orthorhombic MnSc₃C₃ (space group #63) by DFT (r2SCAN) -> net magnetic moment μ 0.00 Bohr magnetons per atom